We ran r2SCAN with half a core hole on an O atom (neighbours Zn at 1.90 Å (which has 4 O), Ga at 1.92 Å (4 O), Zn at 2.02 Å (4 O), Zn at 2.04 Å (4 O)) in reduced-density amorphous InGaZnO₄ (ρ = 5.24 g cm⁻³) (defect-free quenched configuration #7, spectral broadening 1 eV, measured ZnO peak used as the energy calibration standard) (remark: such values missed their lab check; a learned potential made the glass) and found that its oxygen K-edge XAS onset (0.25 Mb cross-section threshold) is 532.81 eV, its normalized first moment of the O K-edge XAS spectrum over 528–548 eV is 539.12 eV and its photon energy hν of the single maximum in the O K-edge photoabsorption cross-section is 537.3 eV.

When an O atom (neighbours Ga at 1.86 Å (which has 4 O), Ga at 1.87 Å (4 O), In at 2.29 Å (5 O)) in amorphous In-Ga mixed oxide with a molar In-to-Ga ratio of 1:2 (defect-free quenched configuration #5, spectral broadening 1 eV, measured ZnO peak used as the energy calibration standard) is calculated with LAK with a full core hole on r2SCAN geometries (remark: such values missed their lab check; a learned potential made the glass), the oxygen K-edge XAS onset (0.25 Mb cross-section threshold) is 531.95 eV, the normalized first moment of the O K-edge XAS spectrum over 528–548 eV is 538.53 eV, the location of the 1st of 3 maxima in the O K-edge absorption cross-section is 533.5 eV, the energy of the 2nd of 3 maxima in the oxygen K-edge X-ray absorption spectrum is 537.1 eV and the O K-edge XANES peak position (peak 3 of 3) is 540.1 eV.